{"formula": "KCuH2O2", "sg": "C2", "xc": "PBE+D3(BJ)", "min. optical phonon freq. at Γ (imag. as negative) [cm^-1]": -82.30}
{"formula": "GaY2BN4", "sg": "Pm", "xc": "PBEsol", "theoretical energy gap [eV]": 1.72}
{"formula": "AsAl2BN4", "sg": "Pm", "xc": "PBE", "average volume per atom [Å3/atom]": 9.8}
{"formula": "Ag12Sn3Sb", "sg": "Pmm2", "case": "under uniaxial strain of -3% in the [100] direction", "xc": "r2SCAN", "average volume per atom [Å3/atom]": 18.9}
{"formula": "Pb2BiNbO6", "sg": "Pmm2", "xc": "LDA", "average volume per atom [Å3/atom]": 16.1}
{"formula": "Ba2AlTaO6", "sg": "P4/mmm", "xc": "r2SCAN", "formation energy per atom [eV/atom]": -3.29}
{"formula": "WSe3", "sg": "P4/nmm", "xc": "r2SCAN+rVV10", "remark": "doubtful", "DOS near E_F (about ±0.2 eV) [states/eV per atom]": 0.289}
{"formula": "Sr3PbF8", "sg": "Cmmm", "xc": "PET-MAD-S 1.6 (machine-learned potential)", "remark": "without LO-TO splitting", "highest Γ-point phonon frequency [cm^-1]": 342}
{"formula": "glaserite-type K1.5Na0.5CrO4", "xc": "LAK", "remark": "doubtful", "directionally averaged hole effective mass (harmonic mean) [m_e]": 3.339}
{"formula": "cubic perovskite SrFeO3", "sg": "Pm-3m", "case": "no spin", "xc": "PBE", "average volume per atom [Å3/atom]": 11.0}
{"formula": "BiInBr6", "case": "sheet, +2.4% biaxial strain in its plane", "xc": "PET-MAD-S 1.6+D3(BJ) (machine-learned potential)", "strain energy per atom [meV/atom]": 4.122, "mean in-plane 2D stress (positive = tensile) [N/m]": 0.500}
{"formula": "Pd4Pt2Si3", "sg": "Amm2", "xc": "r2SCAN+rVV10", "DOS near E_F (about ±0.2 eV) [states/eV per atom]": 0.192}